AuBi intermetallic [Fddd], (001) surface plane, slab thickness = 11.6 Å by HISS => work function 4.67 eV
VOF3 [P21/c], sheet, 2 layers by LDA => electron affinity 6.65 eV
PtSn2V2Se10 [Cm] by r2SCAN+rVV10 => lattice constant a 13.27 Å, lattice constant b 3.674 Å, lattice constant c 14.28 Å, density 6.346 g/cm³, mean distance to the nearest neighbour 2.544 Å, β of the conventional cell 95.75 °
Ti<sub>2</sub>IrRh<sub>5</sub> intermetallic [I4/mmm] by r²SCAN => density 11.85 g/cm³, mean distance to the nearest neighbour 2.705 Å, lattice constant a 5.411 Å, lattice constant c 7.679 Å, mean distance from Ir to its 12 nearest neighbours 2.709 Å, mean distance from Rh to its 12 nearest neighbours 2.709 Å